DFT results

Calculations on BaY2Ag3 (space group P4/mmm, No. 123) with r²SCAN yield a formation energy per atom of -0.28 eV per atom.
Calculations on ZrTi3Ge2 (space group I4mm) with PET-MAD-S 1.6 (machine-learned potential) yield a formation energy per atom of -0.71 eV per atom.
Calculations on Ba2SrCu3As3 (space group R32) with r²SCAN yield a formation energy per atom of -0.90 eV per atom.
With r²SCAN+D3(BJ), we obtain for PtPdTe4 (space group C2/m, No. 12) (remark: doubtful: it includes the strain energy of another functional's geometry) a formation energy per atom of -0.38 eV per atom.
With HSE06, we obtain for Ir2InGa (space group P4/mmm, No. 123) (remark: doubtful: it includes the strain energy of another functional's geometry) a formation energy per atom of -0.41 eV per atom.
With GGA-PBEsol, we obtain for MgCdZnS3 (space group P63mc) a formation energy per atom of -0.94 eV per atom.
With GGA-PBEsol, we obtain for MgY2ZnCd3 (space group Cm) a formation energy per atom of -0.30 eV per atom.
Calculations on Cu4Mg2SiGeSe3S5 (space group Cm) with SCAN (remark: doubtful: it includes the strain energy of another functional's geometry) yield a formation energy per atom of -0.70 eV per atom.
With GAM, we obtain for Sr2OSe (space group Cmcm, No. 63) a formation energy per atom of -1.93 eV per atom.
With PET-MAD-S 1.6 (machine-learned potential), we obtain for Cd4HgSeTe4 (space group Imm2, No. 44) a formation energy per atom of -0.53 eV per atom.
With LDA, we obtain for Ta5Rh4Pt (space group P4/mmm, No. 123) (remark: doubtful: it includes the strain energy of another functional's geometry) a formation energy per atom of -0.52 eV per atom.
With MACE-MPA-0 (machine-learned potential), we obtain for BaAgCuSe2 (space group Cmme, No. 67) a formation energy per atom of -0.85 eV per atom.
With r²SCAN+D3(BJ), we obtain for Zr2Se3Te (space group Cc) a formation energy per atom of -1.43 eV per atom.
With LDA, we obtain for La4SbSe2S (space group Imma) (remark: doubtful: it includes the strain energy of another functional's geometry) a formation energy per atom of -1.88 eV per atom.
Calculations on Ta2TiCr3P3 (space group Amm2, No. 38) with optB88-vdW yield a formation energy per atom of -0.74 eV per atom.
Calculations on Cs4Na4Tl4BiSb3 (space group R3m, No. 160) with PET-MAD-S 1.6 (machine-learned potential) yield a formation energy per atom of -0.43 eV per atom.
With GGA-PBEsol, we obtain for Sc2Pd3Au4 (space group C2/m, No. 12) a formation energy per atom of -0.70 eV per atom.
Calculations on Ta5NbMo6 (space group Immm) with vdW-DF3-opt2 (remark: doubtful: it includes the strain energy of another functional's geometry) yield a formation energy per atom of -0.18 eV per atom.
With BEEF-vdW, we obtain for Hf3GeN2 (space group P63/mmc) (remark: doubtful: it includes the strain energy of another functional's geometry) a formation energy per atom of -1.26 eV per atom.
Calculations on Na4BaAs2 (space group R-3m, No. 166) with OFR2 (remark: doubtful: it includes the strain energy of another functional's geometry) yield a formation energy per atom of -0.67 eV per atom.
With HSE06, we obtain for SnGe7C2 (space group I-4m2, No. 119) (remark: doubtful: it includes the strain energy of another functional's geometry) a formation energy per atom of 0.59 eV per atom.
With GGA-PBEsol, we obtain for Rb2WClI5 (space group I4mm, No. 107) a formation energy per atom of -0.94 eV per atom.
With LDA, we obtain for W2Co3Cu2Ni (space group C2, No. 5) (remark: doubtful: it includes the strain energy of another functional's geometry) a formation energy per atom of 0.05 eV per atom.
With LDA, we obtain for Zn2Ta3NbN8 (space group R-3m, No. 166) a formation energy per atom of -1.36 eV per atom.